## Ti on In's site with added H near the interface of amorphous HfO2 on amorphous In2O3, 3.0 Å into the amorphous In2O3 from interface 1
HSE06 results
remark: one site in one model; its depth differs with its charge; not checked against measurements
binding energy (positive if bound) relative to interstitial H 4.9 Å into the amorphous In2O3 (Fermi level at the VBM of amorphous In2O3): -0.42 eV
binding energy (positive if bound) relative to interstitial H 4.9 Å into the amorphous In2O3 (Fermi level at mid-gap of amorphous In2O3): -0.42 eV